Simulation summary

A (100) slab of orthorhombic Ga5As4Sb (space group No. 44) (8.2 Å thin film) was studied in HSE06@PBE, where its ionization energy equals 5.20 eV.

A (11-20) slab of rhombohedral CdZnTe2 (space group No. 160) (9.0 Å thin film) was studied in HSE06@PBE, where its ionization energy equals 5.75 eV.